Simulation summary

CsLaAl2As2 [Pm] by PBE -> mean distance from the Cs site to its 5 nearest neighbours 3.682 Å